{"compound": "β-Ga2O3 (C2/m) with Sn on 1.67% of the Ga sites (6.3×10²⁰ cm⁻³)", "system": "periodic array of neutral dopants, site beside 6 O, at the undoped r2SCAN lattice, site symmetry m, no spin-orbit coupling", "method": "TASK on r²SCAN geometries", "remark": "not checked against measurements", "doping-induced valence band edge shift (aligned at the host cores) [eV]": -0.026, "Bloch character retained by the valence band edge [%]": 98, "Sn contribution to the valence band maximum [%]": 0.0, "doping-induced conduction band edge shift (aligned at the host cores) [eV]": -0.100, "conduction-band-edge spectral weight after doping [%]": 98, "tin character of the conduction band edge [%]": 2.8}